Simulation summary

melt-quenched amorphous InGaZnO$_{4}$ (quench rate 3 K/ps), Zn atom (bonded to 4 O; 2.73 Å from the defect) at an O vacancy (charge 0; the missing O was bonded to 3 In and 1 Zn; nearest metals In at 1.4 Å, In at 2.0 Å, In at 2.7 Å, Zn at 2.7 Å and Ga at 3.1 Å) / r²SCAN (remark: not checked against measurements; a learned potential made the glass; it may ionize in a larger cell; with the core hole its sign may differ) / initial-state Zn 1s core-level binding energy shift relative to the Zn average in the defect-free film: 0.40 eV / initial-state ΔBE(Zn 1s) vs. the same atom without the defect: 0.38 eV
short-circuited Mo(110)/Hf$_{0.5}$Zr$_{0.5}$O$_{2}$(001)/Mo(110) capacitor with a polar Pca2_1 film, 8 cation planes thick, ordered alloy, bcc Mo strained to fit the film, abrupt single-domain model, polarization counted from cubic fluorite, with 1/2 F added for each outermost cation at its top interface, polarized away from the top interface, at the interface that the polarization points away from / r2SCAN+rVV10 (remark: not checked against measurements) / areal number density of film O to electrode Mo contacts: 18.9 per nm² / shortest contact distance between film O and electrode Mo atoms: 2.09 angstrom / avg. contact length, film O to electrode Mo: 2.18 angstrom / areal number density of film F to electrode Mo contacts: 3.8 per nm² / shortest contact distance between film F and electrode Mo atoms: 2.19 angstrom / avg. contact length, film F to electrode Mo: 2.31 angstrom
the reaction Ti(NH2)Cl3* → Ti(NH)Cl3* + H* on N/Ti-terminated TiN(100) / rev-vdW-DF2 (remark: this method missed its lab check) / E$_{TS}$ − E$_{IS}$, with the adsorbed reactant as initial state: 1.38 eV
gaseous RhI(CO)2, name: dicarbonyliodorhodium / ωB97X-D3(BJ) / Hirshfeld charge of the rhodium atom: 0.24 e / Hirshfeld charge of the iodine atom: -0.24 e / least positive net Hirshfeld charge on one coordinated CO: -0.01 e / most positive Hirshfeld fragment charge of any coordinated CO: 0.01 e
MgF2 (space group P42/mnm), cleavage on the (101) plane, rutile-type structure, cut between atomic planes 1.00 Å apart, with F outermost on both sides / r²SCAN (remark: on a k-mesh that may miss the band edges) / calculated energy gap E$_{g}$ with the separation across the cleavage plane rigidly increased by 0.15 Å: 8.00 eV / calculated energy gap E$_{g}$ with the separation across the cleavage plane rigidly increased by 0.3 Å: 7.80 eV / calculated energy gap E$_{g}$ with the separation across the cleavage plane rigidly increased by 0.41 Å: 7.63 eV / calculated energy gap E$_{g}$ with the separation across the cleavage plane rigidly increased by 0.45 Å: 7.56 eV / calculated energy gap E$_{g}$ with the separation across the cleavage plane rigidly increased by 0.6 Å: 7.32 eV / calculated energy gap E$_{g}$ with the separation across the cleavage plane rigidly increased by 0.8 Å: 7.01 eV
monocation [Ru(NO$_{3}$)(OH)(H$_{2}$O)$_{4}$]⁺ in water solution, octahedral, doublet, ligand bound by 1 O; ligand, in any protonation state: nitrate / ωB97M-V/SMD//B3LYP-D4 with 12 explicit outer waters / total IAO charge of the explicit outer hydration shell: 0.42 e
electron-impact fragmentation of SeOF gas into the cation SeO⁺ and the atomic anion F⁻ / PBE0-D3(BJ)//ωB97X-D3(BJ) (remark: not checked against measurements) / 0 K thermochemical threshold energy: 10.28 eV
amorphous indium gallium zinc oxide with an atomic ratio of In:Ga:Zn = 1:1:4, Zn atom (bonded to 4 O; 3.50 Å from the defect) at an O vacancy holding two H (charge +2; as one H on metal and a hydroxyl; the missing O was bonded to 1 In and 3 Zn; nearest metals Zn at 1.9 Å, Zn at 2.0 Å, Zn at 2.4 Å, In at 2.6 Å and Ga at 3.1 Å) / r²SCAN (remark: such values missed their lab check; a learned potential made the glass) / ⁶⁷Zn quadrupolar coupling constant C_Q: 19.2 MHz / asymmetry parameter of the nuclear quadrupole interaction: 0.81